underdense amorphous InGaZnO4 of density 4.75 g/cm³, O atom (neighbours Ga at 1.82 Å (which has 4 O), Ga at 1.83 Å (4 O); 3.11 Å from the defect) at an O vacancy (charge 0; the missing O was bonded to 2 In, 1 Ga and 1 Zn; nearest metals Ga at 2.0 Å, Zn at 2.5 Å, In at 2.6 Å, In at 2.9 Å and Zn at 3.3 Å) by LAK ΔSCF on r2SCAN geometries (remark: not checked against measurements; a learned potential made the glass) → O 1s XPS binding energy shift vs. the mean over O atoms in the defect-free film -0.42 eV
SiO2 on Si3N4, O atom (bonded to 2 Si at 1.59 to 1.61 Å with an angle of 134°; 4.1 Å from the defect's centre; 0.7 Å into the amorphous SiO2 from the interface) at an O vacancy (charge 0; 2.7 Å into the amorphous SiO2 from the interface) in a stack by PBEsol ΔSCF on HSE06 geometries (remark: atoms' shifts narrowly missed their lab check; one small model of the interface) → O 1s chemical shift from the average binding energy in the bulk-like region of the amorphous SiO2 in the absence of the defect -0.40 eV, O 1s core-level shift in the initial-state approximation, relative to the average for atoms inside the amorphous SiO2 in the absence of the defect -0.14 eV, final-state shift ΔEFS(O 1s) vs. the mean line inside a-SiO2 without the defect -0.26 eV
HfO2 layer on the (001) surface of silicon, O atom (bonded to 2 Hf at 1.92 to 1.97 Å with an angle of 154°; 5.1 Å into the amorphous HfO2 from the interface) in a stack by PBEsol ΔSCF on HSE06 geometries (remark: atoms' shifts narrowly missed their lab check; one small model of the interface) → O 1s binding energy shift relative to the average inside the amorphous HfO2 -0.94 eV, initial-state component of the oxygen 1s chemical shift from the mean peak position inside the amorphous HfO2 -0.84 eV, final-state screening component of the O 1s XPS shift from the mean line in the bulk-like region of the amorphous HfO2 -0.10 eV
amorphous oxide with a metal composition of In:Ga:Zn = 1:1:2, O atom (of a hydroxyl; neighbours Zn at 2.09 Å (which has 4 O), In at 2.32 Å (5 O); H at 0.975 Å; 0.98 Å from the defect) at an O vacancy holding two H (charge +2; as one H on metal and a hydroxyl; the missing O was bonded to 3 In and 1 Zn; nearest metals Zn at 1.9 Å, In at 2.0 Å, In at 2.3 Å, In at 2.9 Å and Zn at 3.7 Å) by r2SCAN ΔSCF (remark: a learned potential made the glass; without the cell's charged background, about 0.2 eV higher per unit of positive charge) → O 1s XPS binding energy shift vs. the mean over O atoms in the defect-free film 1.29 eV